First-principles data

WSSe (P3m1); rev-vdW-DF2; atomic volume: 19.2 Å^3/atom
MgGa2SnN4 (Pmm2); DFT-r2SCAN; atomic volume: 12.7 Å^3/atom